Ta3NbB4 (Pm-3m)
functional: HSE
B_0: 265 GPa